First-principles data

HSE06 hybrid DFT run on Bi2AlSr in #123 finished: calculated band gap = 0.00 eV
HSE06 hybrid DFT run on AgRh2 in #164 finished: calculated band gap = 0.00 eV
HSE06 hybrid DFT run on SnPbTe2 in #160 finished: calculated band gap = 0.69 eV
DFT (PBEsol) run on Pd2Li in #227 finished: calculated band gap = 0.00 eV
DFT (PBEsol) run on Co2WRu in #10, 4 + 4 superlattice finished: calculated band gap = 0.00 eV
rVV10 run on WZrSe4 in #160, 2 + 2 superlattice finished: calculated band gap = 0.00 eV
HSE06 hybrid DFT run on Ni2YSi2 in #129 finished: calculated band gap = 0.00 eV
HSE06 hybrid DFT run on Mn2WCrTi2 in #99, 1 + 1 superlattice finished: calculated band gap = 0.00 eV